DFT results

SnSi5N8 [I-4] (on the lattice of GeSi5N8) was studied in TASK, where its theoretical band gap equals 5.11 eV.
ZrAgAl [P-62m] was studied in r²SCAN, where its lattice constant a equals 6.794 Å, its lattice constant c equals 4.211 Å, its density equals 6.691 g/cm³ and its mean distance to the nearest neighbour equals 2.712 Å.